PET-MAD-S 1.6 (machine-learned potential) run on Al3In3As4P2 (Cm), under 2 GPa finished: volume per atom = 24 Å³ per atom
r2SCAN meta-GGA run on cadmium tin oxide (Cd4SnO5) (I4) finished: volume per atom = 14 Å³ per atom
r²SCAN-L run on BaSiO3 (P2_12_12_1) finished: volume per atom = 16 Å³ per atom
DFT (PBEsol) run on magnesium nickel gallium oxide (Mg2NiGaO6) (R3) finished: volume per atom = 10 Å³ per atom